crystal & symmetry & case & theory & remark & result \\
\hline
the gas-phase dissociative ionization e⁻ + Si(NH2)4 → Si(NH2)3 + NH2⁺ + 2 e⁻ & - & - & PBE0-D3(BJ)//ωB97X-D3(BJ) & not checked against measurements & thermochemical threshold energy at 0 K 15.74 eV \\
gas-phase reaction Rh(EtCp)(CO)2 + H2 → RhH(CO)2 + EtCpH & - & - & PBE0-D3(BJ) & not checked against measurements & reaction enthalpy at 298 K 174.0 kJ/mol; reaction entropy at 298 K and 1 bar 76 J/(mol K) \\
isolated H atom on a freestanding graphene monolayer with a single C vacancy defect & - & atom at the site where it lands & rev-vdW-DF2 on r2SCAN+rVV10 geometries & - & net spin moment 0.83 μB \\
SiMe3(NHSiMe3) adsorbed on α-cristobalite SiO2(101) with 2.4 OSiMe3 and 2.4 OH per nm² & - & undissociated, 0.61 molecules/nm² & rev-vdW-DF2//r2SCAN+rVV10 & not checked against measurements; one of several forms of this termination & adsorption energy (negative if bound) -0.47 eV \\
CH2C(O)CHC(CH)O + O → CH2C(O)CHC(C)O + OH reaction with all species adsorbed on Mo(111) & - & - & rev-vdW-DF2 & this method missed its lab check & activation barrier from the separately adsorbed reactants 1.04 eV \\
CFC(O)O on Cu(111) & - & - & rev-vdW-DF2 & - & net Bader charge on the adsorbate -1.03 e; work function change on adsorption (one adsorbate per 0.9 nm²) 1.15 eV; highest harmonic wavenumber of the adsorbate 1681 cm-1 \\
amorphous InGaZnO4 (cooled at 3 K/ps) & - & Ga atom (bonded to 4 O; 2.40 Å from the defect) at interstitial H (charge +1; as a hydroxyl; nearest metals Zn at 2.3 Å, Ga at 2.4 Å, In at 2.5 Å, In at 2.8 Å and Zn at 3.0 Å) & LAK on r2SCAN geometries & such values missed their lab check; a learned potential made the glass; includes a lasting rearrangement of the glass & quadrupole coupling C_Q of ⁷¹Ga -20.7 MHz \\
Ce-doped polar orthorhombic (Pca2_1) HfO2 with Ce on 6.25% of cation sites, the dopants filling adjacent cation planes normal to the polar phase's c axis in turn & - & zero stress, Hf30Ce2O64 supercell, homogeneous polarization switching via the tetragonal phase & DFT (LDA) & not checked against measurements & switching barrier 59.2 meV per formula unit; energy of the reversed state relative to the start, with the dopants left in place 0.0 meV per formula unit; spontaneous polarization (half the charge switched along c) 54.1 μC/cm² \\
Ti(cyclo[CCHCHCHCH]) adsorbed on Si-terminated C54-TiSi2(111) & - & - & r2SCAN+rVV10//rev-vdW-DF2 & the same calculation in rev-vdW-DF2 missed its lab check & formation energy (against Ti(s), CH4(g) and H2(g)) 4.61 eV \\
the aqueous equilibrium [In(H2O)6]³⁺ + C4H4NO2⁻ ⇌ [In(C4H4NO2)(H2O)5]²⁺ + H2O & - & ligand, in any protonation state: succinimidate & PBE0-D3(BJ)/SMD//B3LYP-D4 with no outer waters & the same calculation in ωB97M-V/SMD missed its lab check; the method's mean absolute error on like measurements is 8.8 log units & log10 of the binding constant at 25 °C 17.0 \\
reaction H2* → 2 H* on Al-terminated θ-CuAl2(001) precovered with 15.7 Al per nm² & - & in-plane cell area 1.46 nm² & rev-vdW-DF2 & this method missed its lab check on clean surfaces' barriers; a stray imaginary mode, so a lower structure may lie near; the surface itself rearranges & activation barrier from the adsorbed reactant 0.72 eV \\
HfO2 (polar orthorhombic, No. 29) doped with Nb on 3.12% of cation sites and N on 1.56% of anion sites & - & no applied stress, one quasirandom Hf31NbO63N supercell, single-domain homogeneous reversal, Pbcm-mediated, O crossing from one side of the cation planes to the other & DFT-PBEsol & the same calculation in r2SCAN+rVV10 missed its lab check; real films switch at far lower fields & intrinsic coercive field from the path's steepest slope (forward) 20.4 MV/cm; intrinsic coercive field from the path's steepest slope (backward) 20.4 MV/cm \\
removal of one neutral chlorine atom from AlCl3(CO)⁺ in vacuum to leave AlCl2(CO)⁺ & - & - & ωB97M-V//ωB97X-D3(BJ) & not checked against measurements & dissociation energy at 0 K 1.25 eV \\
adsorbed cyclo-C(CH2)CHCHCHCH on the (111) surface of platinum & - & - & RPBE//rev-vdW-DF2 & the same calculation in rev-vdW-DF2 missed its lab check on binding energies & harmonic free energy of adsorption at 10 Pa (200 °C) -0.08 eV; harmonic free energy of adsorption at 10 Pa (300 °C) 0.22 eV; harmonic free energy of adsorption at 10 Pa (400 °C) 0.51 eV \\
silicon (Si) & Fd-3m, #227 & glide on (111) with slip vector 1/6[11-2], glide set, p-type, free carriers 2×10²⁰ /cm³ & HSE06 on r2SCAN geometries & not checked against measurements & unstable stacking fault energy (relaxed only along the normal) 1916 mJ/m²; fault energy after the whole slip (relaxed only along the normal) 48.2 mJ/m² \\
Al on Se's site in free-standing monolayer 2H-WSe2 & - & - & DFT-HSE06 & a charge is only barely stable; such values missed their lab check & transition level above valence band (+1/0) 0.08 eV; transition level below conduction band (+1/0) 1.99 eV; transition level relative to the vacuum level (+1/0) -5.39 eV \\
clean W(110) surface & - & reaction HfCp(NMe2)3 → C11H22HfN3* + H* (by C-H scission; HfCp(NMe2)3 = (cyclopentadienyl)tris(dimethylamido)hafnium) at a full inhibitor layer of benzenethiol (bound by PhSH → C6H5* + S* + ½ H2; 2.0 per nm²), surface cell area 1.48 nm², p = 10 Pa & transition-state theory on optB88-vdW//r2SCAN+rVV10 & not checked against measurements; a product has no bond to the surface, and might desorb; with estimated vibrations & log10 of the reverse rate constant in s⁻¹ (250 °C) 9.6 \\
prereaction adduct in the vapor-phase silylation YCl3 + Si2H6 → Y(SiH3)Cl2 + SiH3Cl & - & spin multiplicity 1 & ωB97X-D3(BJ) & - & Si-Cl distance (bond that the reaction forms) 3.35 Å; Si-Cl Mayer bond order (bond that the reaction forms) 0.04 \\
amorphous Al2O3 with 7.2 OH/nm² & - & reaction Mo(C6H6)2 → Mo(C6H6)* + C6H6 at a full inhibitor layer of acetic acid (bound by AcOH + OH* → C2H3O2* + H2O; 5.4 per nm²), less one molecule per cell,, A = 1.11 nm² per cell & rev-vdW-DF2//r2SCAN+rVV10 & not checked against measurements; a lower path may exist; a structure isn't fully relaxed; an unconfirmed saddle; one patch of a glass that a learned potential made; the reference layer relaxed to a lower form; the slab has a lower form & transition-state energy (relative to the separated reactants) 1.14 eV; shift of the transition-state energy by the inhibitor (inhibited less uninhibited surface, each at its best site) 0.08 eV \\
initially bare (10-10)-oriented AlN after a surface uptake of 3.2 × 10¹⁴ HBr/cm² & - & surface area of 0.93 nm² per cell & HSE06//r2SCAN+rVV10 & - & highest occupied level of the slab's upper half (relative to vacuum) -7.28 eV; lowest unoccupied level of the slab's upper half (relative to vacuum) -2.92 eV \\
a-InGaZnO (In:Ga:Zn = 2:1:2) & - & O atom (bonded to 1 In and 3 Zn; 2.89 Å from the defect) at interstitial H (charge +1; as a hydroxyl; nearest metals In at 2.6 Å, In at 2.7 Å, Zn at 2.7 Å, Zn at 2.8 Å and Zn at 3.0 Å) & DFT-r2SCAN & such values missed their lab check; a learned potential made the glass & quadrupole coupling C_Q of ¹⁷O 1.42 MHz; field-gradient asymmetry η 0.07 \\
wurtzite GaN alloyed with B at 8.33% of the cation sites & - & (0001) film, equibiaxial strain -1%, one SQS realization, cell contents Ga44B4N48 & DFT-r2SCAN & not checked against measurements & longitudinal sound speed along c at open circuit 8.35 km/s \\
Si44N62H26 supercell representing amorphous SiN:H with 20 at% H & - & reaction Si-N + H2S → Si-SH + H-N of one molecule with one Si-N bond, for one typical Si–N bond of length 1.77 Å, Si bound to 1 H and 3 N, departing N bound to 3 Si, Si–N–Si angles of 106° and 126° to this bond & PBE0-D3(BJ) on r2SCAN+rVV10 geometries & barely checked against measurements; the glass is a bond-switching model; other bonds change too; probably about 0.2 eV too low, to judge by coupled cluster on molecules; the highest of 2 saddles; a higher saddle may lie on the way & transition-state energy (relative to the free gas and the empty glass) 1.95 eV; activation barrier (from the molecule's lowest state beside the bond) 0.92 eV \\
cyclo[CH2CH2CH2CH2CH](ads) on HfSi(210) (Si-terminated, axis convention b < c < a) & - & - & RPBE//rev-vdW-DF2 & the same calculation in rev-vdW-DF2 missed its lab check & formation energy (against CH4(g) and H2(g)) 5.25 eV \\
PH3 adsorbed on the (100) facet of RuAl with Al as the terminating layer & - & - & detailed balance with unit sticking on r2SCAN+rVV10//rev-vdW-DF2 & the same calculation in rev-vdW-DF2 missed its lab check on binding energies & log10 of the desorption rate constant in s⁻¹ (200 °C) 8.3; log10 of the desorption rate constant in s⁻¹ (300 °C) 9.8; log10 of the desorption rate constant in s⁻¹ (400 °C) 10.8 \\
supported Pd_6 cluster on bare m-HfO2(-111) & - & most favorable adsorption geometry found, cluster unreacted with the surface & rev-vdW-DF2 & the same calculation in r2SCAN+rVV10 missed its lab check; rests on an intact structure that is metastable against reacting with the surface & binding energy per atom against isolated adatoms (positive if bound) 0.71 eV; energy to detach one atom as an isolated adatom 0.79 eV; energy per atom relative to the bulk metal 1.26 eV; binding energy per atom against free atoms (positive if bound) 2.76 eV; energy to split into adsorbed clusters of 4 and 2 atoms 1.58 eV; energy to split into adsorbed clusters of 3 and 3 atoms 2.31 eV \\
gas-phase reaction Ta(NEtMe)5 → TaH(NEtMe)4 + MeN=CHMe & - & - & PBE0-D3(BJ) & not checked against measurements & activation enthalpy at 298 K (one step) 159.8 kJ/mol; activation entropy at 298 K and 1 bar (one step) -12 J/(mol K) \\
calcium monosilicide (CaSi) & Cmcm, #63 & interstitial N (N_i) & DFT-r2SCAN & not checked against measurements & formation energy relative to that of N's most stable site (extreme Ca-rich limit, where a native defect costs no energy) 0.00 eV; formation energy relative to that of N's most stable site (extreme Si-rich limit, where a native defect costs no energy) 0.00 eV; formation energy relative to that of N's most stable site (chemical potentials midway between their two extremes) 0.00 eV \\
Al(N(CH3)2)F adsorbed on Al/Ni-terminated NiAl(110) & - & - & RPBE//rev-vdW-DF2 & the same calculation in rev-vdW-DF2 missed its lab check & formation energy (against Al(s), CH4(g), NH3(g), HF(g) and H2(g)) -0.15 eV \\
Sc(Hf) substitutional point defect at the 180° domain wall with (010) wall plane in FE orthorhombic Pca2_1 HfO2 & - & tetragonal mode preserved across the wall, polar layers in registry, charge state -1, defect at (0, 0, 0) in the nonpolar parent cell, one defect per 53 Å² of wall, wall motion with O remaining inside its cation tetrahedron & HSE06 on r2SCAN+rVV10 geometries & not checked against measurements; uncorrected for its images' field, which can attract the wall & barrier for the wall to step through the defect (easier direction) 0.185 eV; barrier for the wall to step through the defect (harder direction) 0.281 eV; highest overall climb for the wall to pass the defect (easier direction) 0.399 eV; highest overall climb for the wall to pass the defect (harder direction) 0.400 eV \\
Cs (single atom) / free-standing pristine 1L 1T-HfSe2 & - & - & r2SCAN+rVV10 & this method missed its lab check & binding energy (at its deepest site, against the free atom, positive if bound) 2.88 eV; energy relative to bulk Cs (at its deepest site) -2.10 eV \\
SiCl(CH3)3 + SiH4 → CH3Si(CH3)2SiH3 + HCl (silylation, gas phase) & - & - & transition-state theory with Eckart tunneling on ωB97M-V//ωB97X-D3(BJ) & not checked against measurements & log10 of the rate constant in cm³ molecule⁻¹ s⁻¹ (100 °C, high-pressure limit) -47.5; log10 of the rate constant in cm³ molecule⁻¹ s⁻¹ (200 °C, high-pressure limit) -40.1; log10 of the rate constant in cm³ molecule⁻¹ s⁻¹ (300 °C, high-pressure limit) -35.2; log10 of the rate constant in cm³ molecule⁻¹ s⁻¹ (400 °C, high-pressure limit) -31.7 \\